formula & space group & case & functional & result \\
\hline
IrPtNi2Al4 & I4mm & (100) surface, 4.1 Å film & hybrid DFT (HSE06) & calculated band gap 0.00 eV \\
W$_5$As$_4$ & I4/m & - & PET-MAD-S 1.6 (machine-learned potential) & volume 16.7 Å³ per atom \\